Formula & Space group & Case & Theory & Remark & Result \\
\hline
Sc$_3$BSn & #221 & - & PET-MAD-S 1.6 (machine-learned potential) & - & lowest zone-center optical phonon frequency (negative if imaginary) 125.8 cm^-1 \\
TaWRh6 & P4/mmm & - & GGA-PBE & - & lowest zone-center optical phonon frequency (negative if imaginary) 99.49 cm^-1 \\
TlBiS2 & R-3m & -0.75% biaxial strain in the (0001) plane & PET-OMat-S (machine-learned potential) & - & lowest zone-center optical phonon frequency (negative if imaginary) 37.43 cm^-1 \\
AgSnAs & #131 & - & GGA-PBEsol & - & lowest zone-center optical phonon frequency (negative if imaginary) -52.86 cm^-1 \\
CaCu$_2$O$_2$ & #141 & in the unit cell of SrCu$_2$O$_2$ & GGA-PBE & - & lowest zone-center optical phonon frequency (negative if imaginary) -120.1 cm^-1; average high-frequency dielectric constant 6.032; long-wavelength index of refraction (isotropic average) 2.456 \\
CdHgZnS$_3$ & #156 & biaxially strained by -3.6% in the (0001) plane & Stillinger-Weber (force field) & - & lowest zone-center optical phonon frequency (negative if imaginary) 52.51 cm^-1 \\
beryllium (Be) & #194 & biaxially strained by +1.6% in the (0001) plane & PET-MAD-S 1.6 (machine-learned potential) & - & lowest zone-center optical phonon frequency (negative if imaginary) 459.8 cm^-1 \\
Cs$_2$LiGaCl$_6$ & #123 & - & SevenNet-l3i5 (machine-learned potential) & - & lowest zone-center optical phonon frequency (negative if imaginary) -150.9 cm^-1 \\
WZ indium(III) phosphide & - & - & SevenNet-l3i5 (machine-learned potential) & - & lowest zone-center optical phonon frequency (negative if imaginary) 69.70 cm^-1 \\
layered perovskite Li$_2$SrTa$_2$O$_7$ & #139 & biaxially strained by -1.2% in the (001) plane & GGA-PBE & - & lowest zone-center optical phonon frequency (negative if imaginary) 75.47 cm^-1 \\
ordered Cd$_{0.5}$Zn$_{0.5}$Se & #160 & biaxially strained by +3% in the (0001) plane & GGA-PBEsol & - & lowest zone-center optical phonon frequency (negative if imaginary) 42.13 cm^-1 \\
Al$_3$PAs$_2$ & #156 & - & LDA & - & lowest zone-center optical phonon frequency (negative if imaginary) 66.13 cm^-1 \\
mercuric selenide (HgSe) & #154 & - & GGA-PBE & - & lowest zone-center optical phonon frequency (negative if imaginary) 27.20 cm^-1 \\
ordered Sc$_{0.5}$Al$_{0.5}$N & #166 & - & GGA-PBE & - & lowest zone-center optical phonon frequency (negative if imaginary) 205.1 cm^-1; average high-frequency dielectric constant 7.968 \\
SiS2-type beryllium dichloride & - & - & PBE+D3(BJ) & - & lowest zone-center optical phonon frequency (negative if imaginary) 70.96 cm^-1; average high-frequency dielectric constant 2.658 \\
germanium carbide (GeC) & #194 & at p = 2 GPa & MACE-MPA-0+D3(BJ) (machine-learned potential) & - & lowest zone-center optical phonon frequency (negative if imaginary) -87.21 cm^-1 \\
W$_2$MoSi$_6$ & #21 & +2.4% biaxial (100) strain at constant perpendicular cell length & GGA-PBEsol & - & lowest zone-center optical phonon frequency (negative if imaginary) 141.1 cm^-1 \\
GaAlO$_3$ & #155 & - & GGA-PBE & - & lowest zone-center optical phonon frequency (negative if imaginary) 178.8 cm^-1 \\
Sn$_3$S$_2$Te & #164 & in the unit cell of Pb$_3$S$_2$Te & PET-MAD-S 1.6 (machine-learned potential) & - & lowest zone-center optical phonon frequency (negative if imaginary) -101.9 cm^-1 \\
In$_2$Sc$_4$GaN$_7$ & #44 & - & MACE-MPA-0 (machine-learned potential) & - & lowest zone-center optical phonon frequency (negative if imaginary) -108.9 cm^-1 \\
La$_2$Ag$_3$Ni$_3$Al$_4$ & #38 & - & MACE-MPA-0 (machine-learned potential) & - & lowest zone-center optical phonon frequency (negative if imaginary) 58.97 cm^-1 \\
tetragonal PbTiO3 & P4mm & - & vdW-DF & doubtful: it relaxed to a cell whose proportions differ from the given one's by over 8% & lowest zone-center optical phonon frequency (negative if imaginary) 102.2 cm^-1 \\
t-elemental selenium & - & - & optB88-vdW & - & lowest zone-center optical phonon frequency (negative if imaginary) 114.9 cm^-1 \\
wurtzite Si$_{0.5}$Ge$_{0.5}$ & #186 & uniaxially strained by +2.4% along [11$\bar{2}$0], zero transverse strain & GFN1-xTB (tight binding) & - & lowest zone-center optical phonon frequency (negative if imaginary) 64.24 cm^-1 \\